{"formula": "Cu2O", "sg": "Pn-3m", "case": "Er on Cu's site", "xc": "r2SCAN with HSE06 band edges", "remark": "spin-orbit coupling matters here, and is left out; the carriers probably lie mostly on the host's atoms; 4f levels left out", "(2+/+) CTL above the VBM [eV]": 1.51, "(2+/+) CTL below the CBM [eV]": 0.52}
{"formula": "gas-phase dissociative ionization e⁻ + Al(SiMe3)Cl → Al(SiMe3)⁺ + Cl + 2 e⁻", "xc": "CCSD(T)//ωB97X-D3(BJ)", "remark": "not checked against measurements", "thermochemical threshold E_th(0 K) [eV]": 10.60}
{"formula": "hydroxylated monoclinic HfO2(-111), with 2.3 terminal OH and 2.3 bridging OH per nm², after replacing 4.6 OH per nm² by Br", "case": "1.31 nm² cell", "xc": "r2SCAN+rVV10", "remark": "from a provisional projection", "bond-averaged Br-Hf ICOHP for added Br atoms with Hf coordination number 2 [eV]": -2.86, "average covalent bond order ICOBI between Br and Hf for newly added Br bonded to 2 Hf": 0.49}
{"formula": "gas-phase reaction RuCl3 + SiH4 → RuHCl2 + SiH3Cl", "xc": "PBE0-D3(BJ)", "remark": "not checked against measurements; the reactants first form a complex; oxidative addition wasn't searched", "enthalpy of activation, ΔH‡, at T = 298 K for a single step, with separated reactants as the zero of enthalpy [kJ/mol]": -27.4, "entropy change from separated reactants to the transition state of one step (298 K, 1 bar) [J/(mol K)]": -142}